Calculated properties

wurtzite GaN with P on 2.08% of the anion sites, stress-free, Ga48PN47 cell by HSE06 (remark: not checked against measurements) -> clamped static relative permittivity perpendicular to the c axis 9.41, κ33 (static, fixed strain) 10.46
otherwise H-saturated Ge(110) surface, band of the wag of H bonded to B and Ge (mixed with the rock of BH2 bonded to two Ge; twist of BH2 bonded to two Ge; one mode per cell) at the reacting site after the step B2H6(g) → BH3* + BH3(g) (at two bonded surface atoms (bare Ge and bare Ge)), A_cell = 1.4 nm² by rev-vdW-DF2 (remark: not checked against measurements; the product may have lower forms) -> infrared band strength per cell for out-of-plane polarisation 0.2 km/mol
NH2-terminated α-cristobalite SiO2(101) at 4.9 NH2 nm⁻², etch step (*O)SiF3 + HF(g) → *OH + SiF4(g) (HF breaking the last Si-O back bond; once the site has reacted with 2 HF), 1.63 nm² slab model by HSE06-D3(BJ)//r2SCAN+rVV10 with a ωB97M-V cluster correction (remark: not checked against measurements; a better way to the gas may need less; the surface is metastable, as it has a lower form) -> desorption energy of the gas-phase product 0.48 eV
O-site N near the a-SiO2/a-InGaZnO4 interface, site with 1 Ga, 1 In and 2 Zn neighbors in amorphous InGaZnO4, 3.0 Å away from interface 1 by TASK (remark: one site in one model; includes a wider rearrangement of the stack; not converged with the cell's size; its depth differs with its charge; the same calculation in HSE06 missed its lab check) -> Hubbard U of the defect level, U_eff, with q = +1 as the middle charge state 0.83 eV, Hubbard U of the defect level, U_eff, with q = 0 as the middle charge state -0.32 eV
Cs adatom on free-standing 1H-WSe2 monolayer with a WSe_6 vacancy, one W removed with all six nearest Se by r2SCAN+rVV10 (remark: this method missed its lab check; the empty opening is metastable) -> adsorption energy at the most stable site, relative to the isolated atom (positive = bound) 3.73 eV, ETS (through-sheet penetration, free atom = 0) -2.41 eV, energy relative to bulk Cs at its deepest site -2.95 eV, energy at the through-sheet saddle point with respect to bulk cesium -1.63 eV, energy at the most stable site relative to an adatom on the pristine sheet -2.26 eV, saddle-point energy for permeation through the sheet, relative to an adatom on the pristine sheet -0.95 eV
Ta(NH3)I5*-to-Ta(NH2)(HI)I4* step on an ε-TaN(10-11) slab terminated by N atoms by harmonic transition-state theory on optB88-vdW//rev-vdW-DF2 (remark: the same calculation in rev-vdW-DF2 missed its lab check on barriers; the path may rise further; only an estimate, as no saddle converged; further bonds break past the saddle) -> log10(k1/s⁻¹), forward step, T = 200 °C 1.3, log10(k1/s⁻¹), forward step, T = 300 °C 3.6, log10(k1/s⁻¹), forward step, T = 400 °C 5.3
H_i near the interfaces of the Hf0.5Zr0.5O2/SiO2/Si(001) stack, 1.7 Angstrom into the amorphous SiO2 layer from interface 2, the first SiO2–Hf0.5Zr0.5O2 interface, bonded to 1 O at charge +1, to 2 Hf at charge -1 by r2SCAN (remark: one site in one model; its depth differs with its charge; the same calculation in HSE06 missed its lab check) -> Hubbard U of the defect level, U_eff, with q = 0 as the middle charge state -4.27 eV
the reaction Ni(tmeda)Cl2* → Ni(CH3N(CH2)CH2CH2N(CH3)CH3)Cl2* + H* on Ni/Si-terminated NiSi(111) precovered with 3.9 I per nm², 1.54 nm² cell, tmeda: tetramethylethylenediamine by optB88-vdW//rev-vdW-DF2 (remark: the same calculation in rev-vdW-DF2 missed its lab check on clean surfaces' barriers; the barrier may be too high, as the path starts above the reactants' lowest state; the barrier may be too low, as DFT didn't follow the whole path; it binds differently on the clean surface) -> difference in gas-referenced transition-state energy between the covered and clean surfaces (covered − clean) 0.76 eV
bare GaN(10-10), C atom (in C4H10AlO; bonded to 3 H and Al) of reacted AlMe2(OiPr) (split into C4H10AlO (on Ga and N) and CH3 (on Ga)), coverage 1.01 per nm² by PBEsol ΔSCF on r2SCAN+rVV10 geometries (remark: not checked against measurements; other products may be lower) -> C 1s core-electron binding energy shift (ΔCEBE) relative to C attached to 3 H and Al in an isolated (CH3)2AlOCH(CH3)2 molecule -0.80 eV
TiAl (P4/mmm), free-standing 1.71 nm diameter [110] nanowire, indices of the four-atom cell, 40 atoms per repeat, as Al20Ti20 by PBEsol on rescaled r2SCAN geometries (remark: not checked against measurements) -> formation energy per atom relative to the parent bulk crystal at 0 K 0.500 eV/atom, excess energy per unit nominal surface area at 0 K 2.15 J m-2
amorphous In-Ga-Zn oxide (In:Ga:Zn = 1:2:1), O atom (bonded to 2 Ga and 1 Zn at 1.84 to 1.97 Å), defect-free, quenched sample 6 by r2SCAN with semicore states (remark: such values missed their lab check; a learned potential made the glass) -> electric quadrupole coupling constant C_Q of the O-17 nucleus 5.09 MHz
gaseous CoCl(CO)2, name: dicarbonylchlorocobalt by binary-encounter-Bethe (BEB) theory on Hartree-Fock orbitals with an ωB97M-V threshold (remark: not checked against measurements) -> electron-impact ionisation rate coefficient for Maxwellian electrons at kT = 2 eV 2.3e-16 m³/s, electron-impact ionisation rate coefficient for Maxwellian electrons at kT = 3 eV 1.9e-15 m³/s
amorphous InGaZnO_x (In/Ga/Zn molar ratio 1/3/6), O atom (of a hydroxyl; neighbours Ga at 1.87 Å (which has 5 O), Zn at 2.05 Å (4 O); H at 1.022 Å; 1.02 Å from the defect) at interstitial H (charge +1; as a hydroxyl; nearest metals Ga at 2.4 Å, Ga at 2.5 Å, Zn at 2.6 Å, Zn at 2.7 Å and Ga at 2.9 Å) by r2SCAN with a full core hole (remark: such values missed their lab check; a learned potential made the glass) -> change in oxygen K-edge X-ray absorption onset energy from that of the same atom without the defect 1.26 eV, centre-of-gravity shift of the O K-edge absorption spectrum with respect to the same atom in the defect-free cell 0.83 eV
hydroxylated monoclinic ZrO2(001), with 7.5 bridging OH per nm², band of the Mo-O stretch of O bonded to Mo (one mode per cell) at the reacting site after the step O-H* + MoO2Cl2 → O-MoO2Cl* + HCl, 1.1 nm² cell by rev-vdW-DF2 (remark: the product may have lower forms) -> mean length of the bonds involved in the stretch 1.702 Å
alpha-alumina (R-3c), aluminum vacancy adjacent to substitutional hafnium on the aluminum site, charge -1, spin 1/2, about C1 symmetry, nucleus: O with 4 Al at 1.86 to 2.02 Å, 2.5 Å from the atom with the most spin by DD-PBE0 on HSE06 geometries -> isotropic part of the ¹⁷O hyperfine tensor -16.9 MHz, anisotropic part b of the ¹⁷O hyperfine interaction (A∥ = a_iso + 2b) -15.6 MHz, atomic spin population (Voronoi partitioning) 0.085 electrons
pristine (11-20) facet of AlN, neutral Sn atom on Al's site, lateral cell size 1.07 nm² by r2SCAN+rVV10 (remark: the reference has a trapped carrier, so it depends on that one's depth) -> mean length of the Sn atom's bonds to the host (in the top atomic layer) 2.10 Å, mean length of the Sn atom's bonds to the host (in the second atomic layer) 2.06 Å, mean length of the Sn atom's bonds to the host (in the third atomic layer) 2.05 Å, mean length of the Sn atom's bonds to the host (in the fourth atomic layer) 2.04 Å, mean length of the Sn atom's bonds to the host (in the fifth atomic layer) 2.04 Å